Computed values

A sheet of TlF (Pbcm) (1 layer) was studied in rev-vdW-DF2, where its electron affinity equals 2.34 eV.

rhombohedral ordered InGaS1.5Se1.5 (R3) was studied in HSE06 hybrid DFT, where its theoretical widest gap near the Fermi level equals 0.417 eV and its theoretical gap between filled and empty levels equals 0.417 eV.